DFT results

Calculations on the reaction Si2H6(g) → Si2H5* + H* (dissociative adsorption) at the two atoms of one dimer (bare Ge and bare Ge) on clean Si(001)-2×1 with its top two layers of Ge (in-plane supercell area 2.36 nm²) with transition-state theory on HSE06-D3(BJ)//r2SCAN+rVV10 (remark: r2SCAN+rVV10 missed its lab check on barriers) yield a log10 of the rate constant of crossing the barrier in s⁻¹ (from the adsorbed state, 800 °C) of 9.3 and a log10 of the rate constant of crossing the barrier in s⁻¹ (from the adsorbed state, 1000 °C) of 9.8.